We ran PET-OMat-S (machine-learned potential) on Sn5SSe4 in R-3m and found that its shear modulus (Hill average) is 22.63 GPa, its Young's modulus (Hill average) is 58.75 GPa, its elastic constant C11 is 78.03 GPa, its elastic constant C12 is 27.13 GPa, its elastic constant C13 is 40.76 GPa and its elastic constant C33 is 63.52 GPa.

We ran GFN1-xTB (tight binding) on InGaAlP3 in C2221 and found that its shear modulus (Hill average) is 33.89 GPa, its Young's modulus (Hill average) is 87.89 GPa, its highest zone-centre vibration of the computed cell is 384.1 cm⁻¹ and its energy relative to the Imm2 order is -6.251 meV/atom.

When CdCl2 in R-3m is calculated with vdW-DF-C09, the shear modulus (Hill average) is 12.03 GPa, the Young's modulus (Hill average) is 31.32 GPa, the elastic constant C11 is 57.40 GPa, the elastic constant C12 is 22.57 GPa and the elastic constant C13 is 16.09 GPa.

When Ga5BP6 in Cm is calculated with PET-MAD-S 1.6 (machine-learned potential), the shear modulus (Hill average) is 60.91 GPa, the Young's modulus (Hill average) is 148.6 GPa, the Poisson's ratio (Hill average) is 0.220, the Vickers hardness (empirical estimate) is 9.197 GPa, the longitudinal speed of sound in a polycrystal is 6.458 km/s and the transverse speed of sound in a polycrystal is 3.869 km/s.

When NbWSi4 in C2/m is calculated with PET-OMAD-S (machine-learned potential), the shear modulus (Hill average) is 137.3 GPa and the Young's modulus (Hill average) is 330.3 GPa.

We ran SevenNet-l3i5 (machine-learned potential) on InGaAl2O6 in R3 and found that its shear modulus (Hill average) is 98.54 GPa, its Young's modulus (Hill average) is 252.6 GPa, its elastic constant C11 is 367.5 GPa, its elastic constant C12 is 155.3 GPa, its elastic constant C13 is 100.7 GPa and its elastic constant C33 is 306.4 GPa.

We ran DFT-r2SCAN on WZ gallium monoarsenide and found that its shear modulus (Hill average) is 46.48 GPa, its Young's modulus (Hill average) is 115.3 GPa, its elastic constant C11 is 142.3 GPa, its elastic constant C12 is 47.49 GPa and its elastic constant C13 is 30.53 GPa. In the lab, GaAs (F-43m) shows a Young's modulus of 118 GPa. In the lab, GaAs (phase not stated) shows a shear modulus of 46.6 GPa (isotropic average).

We ran DFT-PBE on YScInN3 in P3m1 and found that its shear modulus (Hill average) is 95.89 GPa, its Young's modulus (Hill average) is 242.1 GPa, its elastic constant C11 is 328.2 GPa, its elastic constant C12 is 102.7 GPa and its elastic constant C13 is 85.02 GPa.

We ran PET-MAD-S 1.6 (machine-learned potential) on InAlB2As4 in R3m and found that its shear modulus (Hill average) is 46.61 GPa, its Young's modulus (Hill average) is 117.7 GPa, its elastic constant C11 is 136.1 GPa, its elastic constant C12 is 38.90 GPa, its elastic constant C13 is 50.53 GPa and its elastic constant C33 is 208.4 GPa.

We ran MACE-MPA-0 (machine-learned potential) on InNaO in P4/mmm and found that its shear modulus (Hill average) is 37.93 GPa, its Young's modulus (Hill average) is 94.37 GPa and its highest zone-centre vibration of the computed cell is 376.2 cm⁻¹.

We ran GFN1-xTB (tight binding) on ScGa3N4 in Pm-3m and found that its shear modulus (Hill average) is 92.11 GPa, its Young's modulus (Hill average) is 206.3 GPa, its elastic constant C11 is 245.4 GPa, its elastic constant C12 is 12.93 GPa, its elastic constant C44 is 78.81 GPa and its Poisson's ratio (Hill average) is 0.120.

We ran DFT-PBEsol on Sn3CGe2 in P3m1 and found that its shear modulus (Hill average) is 33.15 GPa, its Young's modulus (Hill average) is 84.83 GPa, its elastic constant C11 is 106.2 GPa, its elastic constant C12 is 43.03 GPa, its elastic constant C13 is 35.79 GPa and its elastic constant C33 is 137.3 GPa.

We ran DFT-PBEsol on Al4SbP3 in P-43m and found that its shear modulus (Hill average) is 40.45 GPa, its Young's modulus (Hill average) is 103.1 GPa, its elastic constant C11 is 113.2 GPa, its elastic constant C12 is 57.48 GPa and its elastic constant C44 is 51.93 GPa.

When Hg2SSe in P63mc is calculated with Stillinger-Weber (force field), the shear modulus (Hill average) is 21.30 GPa, the Young's modulus (Hill average) is 57.09 GPa, the elastic constant C11 is 89.75 GPa, the elastic constant C12 is 46.87 GPa, the elastic constant C13 is 42.13 GPa and the elastic constant C33 is 93.58 GPa.

When zinc-blende SiGe is calculated with LAK, the shear modulus (Hill average) is 65.02 GPa, the Young's modulus (Hill average) is 153.8 GPa, the elastic constant C11 is 147.3 GPa, the elastic constant C12 is 47.46 GPa and the elastic constant C44 is 77.62 GPa.

When CSi5N8 in I-4 is calculated with PET-MAD-S 1.6 (machine-learned potential), the shear modulus (Hill average) is 175.3 GPa, the Young's modulus (Hill average) is 435.1 GPa, the elastic constant C11 is 419.3 GPa, the elastic constant C12 is 221.3 GPa, the elastic constant C13 is 199.8 GPa and the elastic constant C33 is 438.5 GPa.